First-principles data

Formula	Space group	Method	Result
normal spinel MgIn2O4	-	r2SCAN	ω_max(Γ) without LO-TO splitting 596 cm-1; frequency ω of the phonon with the highest infrared intensity 366 cm-1; strongest IR peak intensity normalized to the sum of all IR intensities 79 %; I_IR of the most intense line 3248 km/mol per formula unit; volume-normalized sum of all IR mode intensities 45.89 km/mol per Å³
RbKPdO2	Imm2, #44	r2SCAN	ω_max(Γ) without LO-TO splitting 512 cm-1; frequency ω of the phonon with the highest infrared intensity 446 cm-1; strongest IR peak intensity normalized to the sum of all IR intensities 66 %; I_IR of the most intense line 1301 km/mol per formula unit; volume-normalized sum of all IR mode intensities 23.19 km/mol per Å³
LiV3Au2H4	P4/mmm	r2SCAN	ω_max(Γ) without LO-TO splitting 1368 cm-1; minimum optical vibrational frequency 59 cm-1; frequency of H vibrating in phase with its periodic images 1213 cm-1
Cs2SiH2Cl4	I4/mmm, #139	r2SCAN+rVV10	ω_max(Γ) without LO-TO splitting 2210 cm-1; wavenumber of the most intense Raman band in the 120–400 cm⁻¹ region 249 cm-1; dS/dΩ of the strongest Raman line within 120–400 cm⁻¹ 56.2 10⁻⁹ per cm and steradian; total Raman scattering efficiency in the 120–400 cm⁻¹ range (excluding LO modes) 84.7 10⁻⁹ per cm and steradian; peak area of the strongest Raman mode in the 120–400 cm⁻¹ region normalized to the area of the entire spectrum 25 %
ScOCl	Pmmn, #59	r2SCAN	ω_max(Γ) without LO-TO splitting 585 cm-1; wavenumber of the most intense Raman band in the 120–400 cm⁻¹ region 200 cm-1; dS/dΩ of the strongest Raman line within 120–400 cm⁻¹ 141.7 10⁻⁹ per cm and steradian; total Raman scattering efficiency in the 120–400 cm⁻¹ range (excluding LO modes) 298.5 10⁻⁹ per cm and steradian; peak area of the strongest Raman mode in the 120–400 cm⁻¹ region normalized to the area of the entire spectrum 31 %
Ba2UN2S2	I4/mmm, #139	r2SCAN	ω_max(Γ) without LO-TO splitting 349 cm-1
ThCoH6	R-3m, #166	r2SCAN	ω_max(Γ) without LO-TO splitting 1643 cm-1; minimum optical vibrational frequency 151 cm-1; frequency of H vibrating in phase with its periodic images 1133 cm-1
LaNiSbH2	P6_3/mmc, #194	r2SCAN	ω_max(Γ) without LO-TO splitting 1453 cm-1; minimum optical vibrational frequency 90 cm-1; frequency of H vibrating in phase with its periodic images 1007 cm-1
CsMgBr3	P6_3/mmc, #194	r2SCAN+rVV10	ω_max(Γ) without LO-TO splitting 335 cm-1; wavenumber of the most intense Raman band in the 120–400 cm⁻¹ region 160 cm-1; dS/dΩ of the strongest Raman line within 120–400 cm⁻¹ 102.3 10⁻⁹ per cm and steradian; total Raman scattering efficiency in the 120–400 cm⁻¹ range (excluding LO modes) 102.3 10⁻⁹ per cm and steradian; peak area of the strongest Raman mode in the 120–400 cm⁻¹ region normalized to the area of the entire spectrum 66 %
CaMgCdBr6	P312, #149	r2SCAN+rVV10	ω_max(Γ) without LO-TO splitting 246 cm-1; wavenumber of the most intense Raman band in the 120–400 cm⁻¹ region 146 cm-1; dS/dΩ of the strongest Raman line within 120–400 cm⁻¹ 278.9 10⁻⁹ per cm and steradian; total Raman scattering efficiency in the 120–400 cm⁻¹ range (excluding LO modes) 322.9 10⁻⁹ per cm and steradian; contribution of the strongest Raman mode between 120 and 400 cm⁻¹ to the total peak area above 50 cm⁻¹ (without longitudinal optical modes) 78 %
LaAu2Cd2	I4/mmm, #139	r2SCAN	ω_max(Γ) without LO-TO splitting 138 cm-1; minimum optical vibrational frequency 51 cm-1; frequency of La vibrating in phase with its periodic images 77 cm-1
LiAgGe2Cl6	R3, #146	r2SCAN	ω_max(Γ) without LO-TO splitting 315 cm-1; wavenumber of the most intense Raman band in the 120–400 cm⁻¹ region 180 cm-1; dS/dΩ of the strongest Raman line within 120–400 cm⁻¹ 239.1 10⁻⁹ per cm and steradian; total Raman scattering efficiency in the 120–400 cm⁻¹ range (excluding LO modes) 913.3 10⁻⁹ per cm and steradian; peak area of the strongest Raman mode in the 120–400 cm⁻¹ region normalized to the area of the entire spectrum 16 %